DFT results

Task: estimate the DFT-PBEsol result for Be2Hg2S3Te (P4mm, No. 99).
Answer: calculated band gap 0.00 eV

Q: What does DFT-r2SCAN give for Zr2ScAs (Cmcm, No. 63)?
A: The E_form is -0.81 eV/atom.